PET-OMat-S (machine-learned potential) run on In2Al3PSb4 (R3m) finished: shear modulus (Hill average) = 22.89 GPa, Young's modulus (Hill average) = 58.92 GPa, elastic constant C11 = 78.52 GPa, elastic constant C12 = 30.76 GPa, elastic constant C13 = 26.01 GPa, elastic constant C33 = 92.53 GPa
PBEsol run on TiNiSi2 (P4/mmm), (010) plane strained biaxially by -0.75% (remark: without LO-TO splitting) finished: highest zone-center phonon = 416 cm⁻¹